DFT results

We ran DFT-PBE on SnSi4C5 (I-4m2) (+0.75% biaxial strain in the (100) plane) and found that its lattice parameter c is 22.86 Å, its ρ is 4.139 g/cm^3, its average nearest-neighbor distance is 1.939 Å, its minimum first-shell coordination distance d_min of Sn is 2.143 Å, its largest Sn–ligand distance in the first coordination shell is 2.146 Å and its perpendicular strain ε⊥ along the (100) normal is -0.229 %.